When BaPuV2O8 (C2/m) is calculated with r2SCAN shifted to the HSE06 gap, the refractive index at 589 nm (at 13° from a) is 1.92, the refractive index at 589 nm (along b) is 1.93 and the refractive index at 589 nm (at 15° from c) is 1.99.

When SrPdBr4 (I-4m2) is calculated with r2SCAN+rVV10 shifted to the HSE06 gap, the refractive index at 589 nm (across c) is 2.18 and the refractive index at 589 nm (along c) is 1.78.

When SrPb2PuO6 (C2/m) is calculated with r2SCAN shifted to the HSE06 gap, the refractive index at 589 nm (at 9° from c) is 2.16, the refractive index at 589 nm (along b) is 2.23 and the refractive index at 589 nm (nearly perpendicular to the bc plane) is 2.30.

When KLiU2S4 (Cmcm) is calculated with r2SCAN shifted to the HSE06 gap, the refractive index at 589 nm (along a) is 1.43, the refractive index at 589 nm (along b) is 1.80 and the refractive index at 589 nm (along c) is 2.22.

When RbSrInCl6 (P-31c) is calculated with r2SCAN+rVV10 shifted to the HSE06 gap, the refractive index at 589 nm (across c) is 1.66 and the refractive index at 589 nm (along c) is 1.65.

When YBi2S4Cl (C2/m) is calculated with r2SCAN+rVV10 shifted to the HSE06 gap, the refractive index at 589 nm (at 7° from a) is 2.99, the refractive index at 589 nm (nearly perpendicular to the ab plane) is 3.16 and the refractive index at 589 nm (along b) is 3.16.

We ran r2SCAN shifted to the HSE06 gap on Ca4Cu3Zn2P5 (P63/mmc) and found that its refractive index at 589 nm (across c) is 3.88 and its refractive index at 589 nm (along c) is 3.56.

We ran r2SCAN shifted to the HSE06 gap on CsAlPH (P63mc) and found that its refractive index at 589 nm (across c) is 2.47 and its refractive index at 589 nm (along c) is 2.28.

When RhPoCl (C2/m) is calculated with r2SCAN+rVV10 shifted to the HSE06 gap, the refractive index at 589 nm (at 57° from a) is 3.97, the refractive index at 589 nm (along b) is 4.26 and the refractive index at 589 nm (at 27° from c) is 5.07.

We ran r2SCAN+rVV10 shifted to the HSE06 gap on Na2TlNbSe4 (Fmm2) and found that its refractive index at 589 nm (along a) is 3.14, its refractive index at 589 nm (along b) is 3.05 and its refractive index at 589 nm (along c) is 3.21.

We ran r2SCAN+rVV10 shifted to the HSE06 gap on Sr2PbCdCl8 (P2/m) and found that its refractive index at 589 nm (at 45° from c) is 1.79, its refractive index at 589 nm (at 45° from a) is 1.82 and its refractive index at 589 nm (along b) is 1.86.

When K2PtC2 (P-3m1) is calculated with r2SCAN shifted to the HSE06 gap, the refractive index at 589 nm (across c) is 2.05 and the refractive index at 589 nm (along c) is 4.11.

When Rb2PdBr2Cl2 (Pmm2) is calculated with r2SCAN+rVV10 shifted to the HSE06 gap, the refractive index at 589 nm (along a) is 1.63, the refractive index at 589 nm (along b) is 1.89 and the refractive index at 589 nm (along c) is 1.88.

When FeV2O5 (Cmcm) is calculated with r2SCAN+U shifted to the HSE06 gap, the refractive index at 589 nm (along a) is 2.39, the refractive index at 589 nm (along b) is 0.11 and the refractive index at 589 nm (along c) is 1.98.

We ran r2SCAN+rVV10 shifted to the HSE06 gap on NpHI2 (Cm) and found that its refractive index at 589 nm (perpendicular to the ab plane) is 2.34, its refractive index at 589 nm (along b) is 2.34 and its refractive index at 589 nm (along a) is 2.38.

When KIn2Sn2Cl7 (Imm2) is calculated with r2SCAN+rVV10 shifted to the HSE06 gap, the refractive index at 589 nm (along a) is 2.42, the refractive index at 589 nm (along b) is 2.36 and the refractive index at 589 nm (along c) is 2.40.

When Li4PtSiO6 (C2) is calculated with r2SCAN shifted to the HSE06 gap, the refractive index at 589 nm (perpendicular to the ab plane) is 1.93, the refractive index at 589 nm (along b) is 2.12 and the refractive index at 589 nm (along a) is 2.13.

We ran r2SCAN shifted to the HSE06 gap on Cu2AmO2(PO4)2 (C2/m) and found that its refractive index at 589 nm (at 17° from a) is 1.86, its refractive index at 589 nm (along b) is 2.01 and its refractive index at 589 nm (at 32° from c) is 2.10.

When Li8CoO5F (P1) is calculated with r2SCAN+U shifted to the HSE06 gap, the refractive index at 589 nm (at 12° from c) is 1.69, the refractive index at 589 nm (along a) is 1.73 and the refractive index at 589 nm (at 30° from b) is 1.74.

We ran r2SCAN shifted to the HSE06 gap on Na4Pu3SbS8 (R-3m) and found that its refractive index at 589 nm (across c) is 2.64 and its refractive index at 589 nm (along c) is 2.27.

We ran r2SCAN shifted to the HSE06 gap on SrGeN2 (P2_1/c) and found that its refractive index at 589 nm (at 5° from a) is 2.20, its refractive index at 589 nm (nearly perpendicular to the ab plane) is 2.23 and its refractive index at 589 nm (along b) is 2.26.

When Ca2PbAlF9 (P-1) is calculated with r2SCAN+rVV10 shifted to the HSE06 gap, the refractive index at 589 nm (at 45° from b) is 1.56, the refractive index at 589 nm (at 46° from a) is 1.57 and the refractive index at 589 nm (at 8° from c) is 1.58.

We ran r2SCAN+rVV10 shifted to the HSE06 gap on NaTl3Ce2Se6 (C2/m) and found that its refractive index at 589 nm (at 5° from a) is 3.78, its refractive index at 589 nm (along b) is 3.89 and its refractive index at 589 nm (nearly perpendicular to the ab plane) is 3.99.

When AlAm2TaO6 (I4/m) is calculated with r2SCAN shifted to the HSE06 gap, the refractive index at 589 nm (across c) is 3.02 and the refractive index at 589 nm (along c) is 3.23.

When YSe2Cl2 (C2/m) is calculated with r2SCAN+rVV10 shifted to the HSE06 gap, the refractive index at 589 nm (along b) is 2.03, the refractive index at 589 nm (at 33° from c) is 2.47 and the refractive index at 589 nm (at 13° from a) is 2.55.

We ran r2SCAN shifted to the HSE06 gap on Nb2Rh2InBi (I-42d) and found that its refractive index at 589 nm (across c) is 6.71 and its refractive index at 589 nm (along c) is 6.47.

We ran r2SCAN+U shifted to the HSE06 gap on CaNi2O4 (P2/c) and found that its refractive index at 589 nm (perpendicular to the ab plane) is 2.30, its refractive index at 589 nm (along a) is 2.59 and its refractive index at 589 nm (along b) is 2.65.

When NH4PO2F2 (Pnma) is calculated with r2SCAN+rVV10 shifted to the HSE06 gap, the refractive index at 589 nm (along a) is 1.45, the refractive index at 589 nm (along b) is 1.50 and the refractive index at 589 nm (along c) is 1.46.

We ran r2SCAN+rVV10 shifted to the HSE06 gap on Au2ZrTe3 (C2/m) and found that its refractive index at 589 nm (along b) is 3.93, its refractive index at 589 nm (perpendicular to the ab plane) is 4.06 and its refractive index at 589 nm (along a) is 4.31.

We ran r2SCAN+U shifted to the HSE06 gap on Ca3Cd3CoO8 (R-3m) and found that its refractive index at 589 nm (across c) is 2.22 and its refractive index at 589 nm (along c) is 2.13.

We ran r2SCAN+rVV10 shifted to the HSE06 gap on Pb2CdS3 (Imm2) and found that its refractive index at 589 nm (along a) is 3.92, its refractive index at 589 nm (along b) is 3.82 and its refractive index at 589 nm (along c) is 3.92.

When LaCrPoO6 (P-31c) is calculated with r2SCAN shifted to the HSE06 gap, the refractive index at 589 nm (across c) is 3.31 and the refractive index at 589 nm (along c) is 2.16.